LaIrIn₂ (010) (space group Cmcm), 15.3 Å thick by r²SCAN → computed band gap 0.0 eV